Q: What does DFT (r2SCAN) give for TiCu2F8 [P-3m1, trigonal]?
A: The density ρ is 4.160 g/cm3, the mean distance to the closest neighbouring atom is 1.903 Å, the lattice parameter along the a axis is 6.215 Å, the c-axis lattice parameter is 3.902 Å and the average distance d_avg from Cu to the 5 nearest atoms is 1.973 Å.

Task: estimate the hybrid DFT (HSE06) result for a (100) surface slab of Ti2ZnAl3 (≈8-Å-thick layer with the outermost Al substituted by Ga, indices in the ordered crystal's lattice basis).
Answer: near-Fermi-level density of states (DOS, window half-width ≈ 0.2 eV) 0.377 states/eV per atom